Calculated properties

Ba<sub>2</sub>ZrTiO<sub>6</sub> in P4/mmm, No. 123, (001) in-plane biaxial strain of -3% by rigid-ion Morse (force field) => elastic strain energy 28.86 meV per atom, mean biaxial stress (tension positive) -11.87 GPa
SiGe in P6<sub>3</sub>mc, No. 186, +4.5% [11-20]/[1-100] shear strain by PET-OMat-S (machine-learned potential) => elastic strain energy 7.001 meV per atom, shear stress component 2.282 GPa
Al<sub>6</sub>Sb<sub>5</sub>As in Pm, No. 6, under uniaxial strain of -1.5% in the [100] direction by PET-MAD-S 1.6 (machine-learned potential) => elastic strain energy 1.384 meV per atom, tension-positive uniaxial stress -1.076 GPa
InGaO<sub>3</sub> in P6<sub>3</sub>/mmc, No. 194, (0001) in-plane biaxial strain of +1.6% by PET-MAD-S 1.6 (machine-learned potential) => elastic strain energy 5.518 meV per atom, mean biaxial stress (tension positive) 4.643 GPa
SnSi2O6 in C222, -1.2% uniaxial strain along [010] by PBEsol => elastic strain energy 0.423 meV per atom, tension-positive uniaxial stress -0.544 GPa
Li<sub>2</sub>Ca<sub>4</sub>ZnCd in R-3m, No. 166, (0001) in-plane biaxial strain of +3% by PET-MAD-S 1.6 (machine-learned potential) => elastic strain energy 8.773 meV per atom, mean biaxial stress (tension positive) 1.605 GPa
CdZnS<sub>2</sub> in P3m1, No. 156, under uniaxial strain of -2.4% in the [0001] direction by PBE => elastic strain energy 3.903 meV per atom, tension-positive uniaxial stress -2.159 GPa
ZnSn<sub>2</sub>GeO<sub>4</sub> in Cm, No. 8, (100) in-plane biaxial strain of -2.4% by PBE => elastic strain energy 8.804 meV per atom, mean biaxial stress (tension positive) -3.446 GPa
TaMoSeTe<sub>3</sub>, free-standing 2D crystal, uniaxial strain of +2% in the sheet plane, transverse to the shortest primitive vector, no Poisson relaxation by MACE-MPA-0 (machine-learned potential) => elastic strain energy 2.807 meV per atom, uniaxial stress (tension positive) 1.190 N/m
In<sub>4</sub>GaAlAs<sub>6</sub> in P3m1, No. 156, (0001) in-plane biaxial strain of +2.4% by LDA => elastic strain energy 11.29 meV per atom, mean biaxial stress (tension positive) 2.856 GPa
PdPt<sub>2</sub>Te<sub>3</sub> in Cmc2<sub>1</sub>, No. 36, (001) in-plane biaxial strain of +2% by PET-OMat-S (machine-learned potential) => elastic strain energy 6.945 meV per atom, mean biaxial stress (tension positive) 2.399 GPa
wurtzite AlN in P63mc, +3% biaxial strain in the (0001) plane by r2SCAN+D4 => elastic strain energy 26.54 meV per atom, mean biaxial stress (tension positive) 13.04 GPa
Mg<sub>14</sub>SnSb in Amm2, No. 38, (001) in-plane biaxial strain of +2.4% by PET-MAD-S 1.6 (machine-learned potential) => elastic strain energy 5.422 meV per atom, mean biaxial stress (tension positive) 1.534 GPa
WSeTe, free-standing 2D crystal, uniaxial ε = +1.5% along the shortest lattice translation by LDA => elastic strain energy 2.427 meV per atom, uniaxial stress (tension positive) 1.619 N/m
WMoO<sub>6</sub> in P4mm, No. 99, +1.6% uniaxial deformation along [100], cell otherwise fixed by BLYP => elastic strain energy 3.360 meV per atom, tension-positive uniaxial stress 4.603 GPa
AgAu2N in P4/mmm, +1% biaxial strain in the (001) plane, other dimensions held by PBE (remark: doubtful: it includes the strain energy of another functional's geometry) => elastic strain energy -11.06 meV per atom
Ti<sub>6</sub>VSiC<sub>4</sub> in P-6m2, No. 187, (10-10) in-plane biaxial strain of +3% by SevenNet-l3i5 (machine-learned potential) => elastic strain energy 20.67 meV per atom, mean biaxial stress (tension positive) 8.716 GPa
AlSb in Pmmn, No. 59, (100) in-plane biaxial strain of -0.8% by SevenNet-0 (machine-learned potential) => elastic strain energy 0.956 meV per atom, mean biaxial stress (tension positive) -0.638 GPa
PbSi<sub>5</sub>N<sub>8</sub> in R-3m, No. 166, (0001) in-plane biaxial strain of +1.5% by PBE => elastic strain energy 7.615 meV per atom, mean biaxial stress (tension positive) 8.377 GPa
Cd<sub>5</sub>S<sub>2</sub>SeTe<sub>2</sub> in I-4m2, No. 119, under uniaxial strain of +2.4% in the [001] direction by Stillinger-Weber (force field) => elastic strain energy 2.922 meV per atom, tension-positive uniaxial stress 1.365 GPa
Mn2Fe3Ni7 in Fmmm, -1% biaxial strain in the (001) plane by MACE-MPA-0 (machine-learned potential) => elastic strain energy 2.808 meV per atom, mean biaxial stress (tension positive) -3.977 GPa
trigonal Te, (0001) in-plane biaxial strain of +0.75% by PBE+D3(BJ) => elastic strain energy 0.418 meV per atom, mean biaxial stress (tension positive) 0.295 GPa
AgCu<sub>5</sub>Sn<sub>2</sub> in Pm, No. 6, under uniaxial strain of -1.5% in the [100] direction by PET-OMAD-S (machine-learned potential) => elastic strain energy 0.747 meV per atom, tension-positive uniaxial stress -1.118 GPa
LaBiAl2O6 in I-42m, +3.6% biaxial strain in the (001) plane by PBE => elastic strain energy 23.18 meV per atom, mean biaxial stress (tension positive) 8.829 GPa
GaAlNP in Pmm2, +2% biaxial strain in the (001) plane by r2SCAN+D3(BJ) => elastic strain energy 6.979 meV per atom, mean biaxial stress (tension positive) 3.718 GPa
Li2TaNbO6 in R3, -2% biaxial strain in the (0001) plane by SevenNet-0 (machine-learned potential) => elastic strain energy 5.381 meV per atom, mean biaxial stress (tension positive) -4.058 GPa
W7Mo in C2/m, +0.8% uniaxial strain along [010] by SevenNet-l3i5 (machine-learned potential) => elastic strain energy 0.749 meV per atom, tension-positive uniaxial stress 1.854 GPa
3C-SiC in F-43m, No. 216, under uniaxial strain of +2.4% in the [001] direction by PBEsol => elastic strain energy 5.992 meV per atom, tension-positive uniaxial stress 7.926 GPa
Sr<sub>2</sub>FeNiO<sub>6</sub> in P4/mmm, No. 123, +2.25% [001]/[100] shear strain by MACE-MPA-0 (machine-learned potential) => elastic strain energy 1.487 meV per atom, shear stress component 1.765 GPa
KAuS in Cmcm, No. 63, under uniaxial strain of -2.4% in the [001] direction by SevenNet-0 (machine-learned potential) (remark: doubtful: it relaxed to a cell whose proportions differ from the given one's by over 8%) => elastic strain energy 0.353 meV per atom, tension-positive uniaxial stress -0.136 GPa
ScInSe<sub>3</sub> in I-4m2, No. 119, (001) in-plane biaxial strain of -3% by PBEsol => elastic strain energy 17.64 meV per atom, mean biaxial stress (tension positive) -3.922 GPa
Al<sub>2</sub>AsSb in R3m, No. 160, (10-10) in-plane biaxial strain of +2.4% by MACE-MPA-0+D3(BJ) (machine-learned potential) => elastic strain energy 10.36 meV per atom, mean biaxial stress (tension positive) 2.644 GPa